First-principles data

[HSE06-D3(BJ) on r2SCAN+rVV10 geometries] bilayer of GaSe-type GaInS2 (S-In-Ga-S from the bottom) on PtSe2 in AbC BaaB stacking, stacking order: bottom → top, anions: uppercase, in-plane lattices: strained to match (remark: not checked against measurements; sensitive to the layer spacing, which this method didn't relax): energy relative to AbC AccA stacking = 4.61 meV per unit cell
[rev-vdW-DF2] a bilayer of GaSe-type GaInSe2 (Se-Ga-In-Se from the bottom) on SnSe2 midway between AbC AccA and AbC BaaB stacking, sites lettered from the bottom, anions in capitals, strained to a common lattice (remark: not checked against measurements; sensitive to the choice of valence shells): energy relative to AbC AccA stacking = 19.30 meV per unit cell, interlayer spacing between the facing atomic planes = 3.205 Å